GB diffusion of S in the Σ5 (210)[001] symmetric tilt GB of fcc Cu by DFT (PBEsol) (remark: the same calculation in r2SCAN missed its lab check) → energy of the substitutional S above the most stable state of S there 0.00 eV, energy of the pair of substitutional S and a vacancy on Cu sites above the most stable state of S there 0.41 eV, energy of the S interstitial or interstitialcy above the most stable state of S there 0.29 eV